Computed values

| crystal | symmetry | case | theory | remark | result |
|---|---|---|---|---|---|
| a-Al₂O₃/a-SiO₂ stack | - | Si atom (bonded to 4 O at 1.59 to 1.67 Å; 4.8 Å from the defect's centre; 1.3 Å into the amorphous SiO2 from the interface) at interstitial H (charge +1; 2.3 Å into the amorphous SiO2 from the interface) in a stack | PBEsol ΔSCF on HSE06 geometries | atoms' shifts narrowly missed their lab check; one small model of the interface; includes a wider rearrangement of the stack; the frozen core made Si's shifts 12% too large in test molecules | Si 2p binding energy shift relative to the average inside the defect-free amorphous SiO₂ 0.50 eV; initial-state (IS) core-level shift ΔEIS of Si 2p, with the mean binding energy inside the defect-free amorphous SiO₂ taken as zero 0.60 eV; final-state term in ΔEB(Si 2p), taking the interior mean of the defect-free amorphous SiO₂ as zero -0.10 eV |
| SiO₂/Si₀.₇₅Ge₀.₂₅(110) system with the in-plane lattice parameter fixed to that of Si | - | Si atom (bonded to 1 H at 1.51 Å, 1 O at 1.72 Å and 3 Si at 2.36 to 2.45 Å; bonded to the added H; 0.4 Å into the Si0.75Ge0.25 from the interface) at interstitial H (charge -1; 0.1 Å into the Si0.75Ge0.25 from the interface) in a stack | PBEsol ΔSCF on HSE06 geometries | atoms' shifts narrowly missed their lab check; one small model of the interface; the frozen core made Si's shifts 12% too large in test molecules | XPS binding-energy shift of Si 2p from the same atom's defect-free value -0.80 eV; Si 2p binding-energy shift excluding final-state screening, vs. the same atom with no defect -0.82 eV; final-state relaxation contribution to the Si 2p BE shift vs. the same atom with no defect 0.02 eV |
| Si₂N₂O layer on the (001) surface of silicon | - | Si atom (bonded to 1 F at 1.57 Å, 1 O at 1.66 Å and 2 N at 1.69 to 1.74 Å; bonded to the added F; 3.4 Å into the amorphous Si2N2O from the interface) at a Si dangling bond (backed by two N and one O) with added F (charge 0; 3.2 Å into the amorphous Si2N2O from the interface) in a stack | PBEsol ΔSCF on HSE06 geometries | atoms' shifts narrowly missed their lab check; one small model of the interface; the frozen core made Si's shifts 12% too large in test molecules; includes this model's interface dipole | Si 2p CLS vs. the average BE inside defect-free Si 3.26 eV; Si 2p binding energy shift due to initial-state effects, relative to the line averaged over the silicon interior before the defect is introduced 1.53 eV; final-state contribution to the Si 2p core-level shift relative to the mean line inside defect-free Si 1.73 eV |
| HfO₂/SiO₂/Si₀.₇₅Ge₀.₂₅(001) (channel strained to Si) | - | Si atom (bonded to 1 O at 1.68 Å, 1 N at 1.70 Å, 1 Si at 2.31 Å and 1 Ge at 2.33 Å; bonded to the added N; 0.7 Å into the Si0.75Ge0.25 from the Si0.75Ge0.25/SiO2 interface at the channel's upper face) at a Si dangling bond (backed by one Ge, one O and one Si) with added NH2 (charge 0; 0.3 Å into the amorphous SiO2 from the Si0.75Ge0.25/SiO2 interface at the channel's upper face) in a stack | r2SCAN ΔSCF on HSE06 geometries | atoms' shifts narrowly missed their lab check; one small model of the interface; the alloy is an ordered stand-in; the frozen core made Si's shifts 12% too large in test molecules | XPS binding-energy shift of Si 2p from the same atom's defect-free value 0.15 eV |
| HfSiO₄ | I4₁/amd, #141 | pair made of the H interstitial and a missing O atom, charge -3, atom: Si with 1 H at 1.75 Å, 3 O at 1.76 to 1.79 Å and 1 Hf at 2.52 Å, 1.2 Å from the defect | r2SCAN ΔSCF | such values missed their lab check; the frozen core may make Si's shifts 10 to 20% too large | Si 2p BE shift vs. pristine crystal -3.23 eV; initial-state term of ΔEB(Si 2p) (defective minus perfect crystal) -2.33 eV; screening contribution to the Si 2p binding-energy shift with respect to the pristine crystal -0.90 eV |
| SiO2 on 4H-SiC(1-100) | - | Si atom (bonded to 4 C at 1.86 to 1.89 Å; 2.6 Å from the defect's centre; 4.7 Å into the 4H-SiC from the interface) at interstitial H (charge +1; 2.9 Å into the 4H-SiC from the interface) in a stack | r2SCAN ΔSCF on HSE06 geometries | atoms' shifts narrowly missed their lab check; one small model of the interface; the frozen core made Si's shifts 12% too large in test molecules | XPS binding-energy shift of Si 2p from the same atom's defect-free value 0.46 eV |
| bixbyite In₂O₃ | Ia-3, #206 | pair made of Si at the In position and Ga at the In position, charge +1, on the In site with 6 O at 2.13 to 2.23 Å, atom: Si with 4 O at 1.67 to 1.70 Å, part of the defect | PBEsol ΔSCF on r2SCAN geometries | such values missed their lab check; the frozen core may make Si's shifts 10 to 20% too large | Si 2p core-level shift with respect to Si_In in the +1 charge state -0.52 eV |
| ZrO₂/SiO₂/Si(001) | - | Si atom (bonded to 4 Si at 2.37 to 2.40 Å; 6.7 Å from the defect's centre; 1.6 Å into the Si from the Si/SiO2 interface at the channel's upper face) at interstitial H (charge -1; 2.7 Å into the amorphous SiO2 from the SiO2/ZrO2 interface nearest the channel's upper face) in a stack | PBEsol ΔSCF on HSE06 geometries | atoms' shifts narrowly missed their lab check; one small model of the interface; the frozen core made Si's shifts 12% too large in test molecules | XPS binding-energy shift of Si 2p from the same atom's defect-free value -0.01 eV; Si 2p binding-energy shift excluding final-state screening, vs. the same atom with no defect -0.01 eV; final-state relaxation contribution to the Si 2p BE shift vs. the same atom with no defect 0.00 eV |
| interface model of orthorhombic Hf₀.₅Zr₀.₅O₂(100) on a-SiO₂ | - | Si atom (bonded to 3 O at 1.60 to 1.75 Å and 1 Hf at 2.96 Å; 1.3 Å from the defect's centre; 0.2 Å into the amorphous SiO2 from the interface) at an O vacancy (charge 0; 0.4 Å into the orthorhombic Hf0.5Zr0.5O2 from the interface) in a stack | PBEsol ΔSCF on HSE06 geometries | atoms' shifts narrowly missed their lab check; one small model of the interface; the alloy is an ordered stand-in; the frozen core made Si's shifts 12% too large in test molecules | Si 2p binding energy shift relative to the average inside the defect-free amorphous SiO₂ -1.25 eV; initial-state (IS) core-level shift ΔEIS of Si 2p, with the mean binding energy inside the defect-free amorphous SiO₂ taken as zero -0.23 eV; final-state term in ΔEB(Si 2p), taking the interior mean of the defect-free amorphous SiO₂ as zero -1.02 eV |
| wurtzite AlN | - | pair made of Si at the Al position and Sc at the Al position, charge -1, atom: Si with 3 N at 1.78 to 1.83 Å, 1 Al at 2.56 Å and 1 Sc at 2.59 Å, part of the defect | PBEsol ΔSCF on r2SCAN geometries | such values missed their lab check; the frozen core may make Si's shifts 10 to 20% too large | Si 2p core-level shift with respect to Si_Al in the +1 charge state -2.47 eV |
| SiO2 on GaN(1-100) | - | Si atom (bonded to 3 O at 1.59 to 1.85 Å and 1 Ga at 2.51 Å; 1.8 Å from the defect's centre; 0.9 Å into the amorphous SiO2 from the interface) at an N vacancy (charge +1; 0.6 Å into the GaN from the interface) in a stack | r2SCAN ΔSCF on HSE06 geometries | atoms' shifts narrowly missed their lab check; one small model of the interface; atoms move off their sites; the frozen core made Si's shifts 12% too large in test molecules | Si 2p binding energy shift relative to the average inside the defect-free amorphous SiO₂ -0.08 eV |
| 4H-SiC | P6₃mc, #186 | pair made of a Si antisite on the C site and P at the C position, 4H polytype, charge +1, on the C site with 4 Si at 1.88 to 1.90 Å and the C site with 4 Si at 1.89 Å, atom: Si with 4 Si at 2.14 to 2.15 Å, part of the defect | r2SCAN ΔSCF | such values missed their lab check; the frozen core may make Si's shifts 10 to 20% too large | Si 2p core-level shift with respect to the site-averaged pristine bulk value -2.65 eV; Si 2p initial-state CLS vs. site-averaged Si in the defect-free host -2.34 eV; final-state contribution to the Si 2p core-level shift relative to the average over Si sites in the perfect crystal -0.31 eV |
| Si3N4 on Si(001) | - | Si atom (bonded to 3 Si at 2.33 to 2.38 Å; 2.3 Å from the defect's centre; 2.6 Å into the Si from the interface) at interstitial H (charge -1; 1.0 Å into the Si from the interface) in a stack | PBEsol ΔSCF on HSE06 geometries | atoms' shifts narrowly missed their lab check; one small model of the interface; the frozen core made Si's shifts 12% too large in test molecules | XPS binding-energy shift of Si 2p from the same atom's defect-free value -0.74 eV; Si 2p binding-energy shift excluding final-state screening, vs. the same atom with no defect -0.61 eV; final-state relaxation contribution to the Si 2p BE shift vs. the same atom with no defect -0.13 eV |
| a-SiO₂/a-InGaZnO₄ stack | - | Si atom (bonded to 5 O at 1.69 to 1.79 Å; bonded to the added O; 2.1 Å into the amorphous SiO2 from the interface) at interstitial O (charge -2; 1.6 Å into the amorphous SiO2 from the interface) in a stack | HSE06 ΔSCF | atoms' shifts narrowly missed their lab check; one small model of the interface; includes a wider rearrangement of the stack; atoms move off their sites; the frozen core made Si's shifts 12% too large in test molecules | Si 2p binding energy shift relative to the average inside the defect-free amorphous SiO₂ -0.97 eV |
| Si4O5N2 on Si(001) | - | Si atom (bonded to 2 N at 1.80 to 1.88 Å and 2 Si at 2.40 to 2.51 Å; 1.6 Å from the defect's centre; 1.5 Å into the amorphous Si4O5N2 from the interface) at an N vacancy (charge 0; spin moment 1 μB; 1.6 Å into the amorphous Si4O5N2 from the interface) in a stack | HSE06 ΔSCF | atoms' shifts narrowly missed their lab check; one small model of the interface; the mean of any spin-split line; the carrier is trapped on other atoms nearby; the frozen core made Si's shifts 12% too large in test molecules | XPS binding-energy shift of Si 2p from the same atom's defect-free value -0.24 eV |
| SiO2 on Si3N4 | - | Si atom (bonded to 1 O at 1.63 Å and 3 N at 1.72 to 1.80 Å; bonded to the added O; 3.1 Å into the amorphous Si3N4 from the interface) at interstitial O (charge +1; spin moment 1 μB; 2.9 Å into the amorphous Si3N4 from the interface) in a stack | r2SCAN ΔSCF on HSE06 geometries | atoms' shifts narrowly missed their lab check; one small model of the interface; the mean of any spin-split line; atoms move off their sites; the frozen core made Si's shifts 12% too large in test molecules | Si 2p binding energy shift relative to the average inside the defect-free amorphous Si₃N₄ 1.17 eV |